DFT results

With PBEsol, we obtain for TiWSi4 [C2/m] an average volume per atom of 14.0 A^3/atom.